{"compound": "ScNi4Zn", "space_group": "F-43m", "method": "LDA (VWN)", "density of states within about 0.4 eV of the Fermi level [states/eV per atom]": 0.765}
{"compound": "PdPtSe4", "space_group": "Pca21, orthorhombic", "system": "superlattice, 2/2 stacking", "method": "DFT (PBEsol)", "density of states within about 0.4 eV of the Fermi level [states/eV per atom]": 0.586}
{"compound": "Zr2Ti2TeSSe6", "space_group": "Pm", "system": "2 + 2 superlattice", "method": "r2SCAN+D3(BJ)", "density of states within about 0.4 eV of the Fermi level [states/eV per atom]": 0.301}
{"compound": "Zr4RuRh3", "space_group": "Amm2, orthorhombic", "method": "r2SCAN meta-GGA", "density of states within about 0.4 eV of the Fermi level [states/eV per atom]": 0.455}